According to transition-state theory on r2SCAN+rVV10, the reaction Si-O + CH3OH → Si-OCH3 + H-O of one molecule with one Si-O bond in amorphous Si2N2O (at one 1.64 Å bond picked as typical, with the attacked Si bonded to 1 O and 3 N, and the leaving O to 2 Si at an angle of 114° to the bond) (remark: not checked against measurements; a learned potential made the glass; other bonds change too; the attacked bond doesn't fully break; a higher saddle may lie on the way; no tunnelling or back reaction) has a reaction rate per bond at 400 °C in equilibrium with a gas reservoir at 1 bar (log10 of the value in s⁻¹) of -21.8 and a reaction rate per bond at 900 °C in equilibrium with a gas reservoir at 1 bar (log10 of the value in s⁻¹) of -11.1.
According to transition-state theory on r2SCAN+rVV10, the reaction Si-O + H2 → Si-H + H-O of one molecule with one Si-O bond in Hf₂Si₂O₅N₂ in the amorphous state (1.61 Å Si–O bond, the one site taken for a low TS, attacked Si neighbours 3 O and 1 N, leaving O neighbours 1 Si and 1 Hf, 97° to the bond) (remark: not checked against measurements; a learned potential made the glass; other bonds change too; the search is unsure in glasses with a metal; the attacked bond doesn't fully break; a higher saddle may lie on the way; no tunnelling or back reaction) has a reaction rate per bond at 400 °C in equilibrium with a gas reservoir at 1 bar (log10 of the value in s⁻¹) of -3.2 and a reaction rate per bond at 900 °C in equilibrium with a gas reservoir at 1 bar (log10 of the value in s⁻¹) of 1.1.